Computed values

At the DFT-LDA level, LiPdGa2 (Fm-3m) shows a density of electronic states g(E) within roughly 0.2 eV on either side of the Fermi level of 0.213 states/eV per atom and a ⟨v_F⟩ of 10.99 10⁵ m/s.

At the PET-MAD-S 1.6 (machine-learned potential) level, monoclinic LiPSe2 (Cc) shows a formation energy from the elements of -0.59 eV per atom.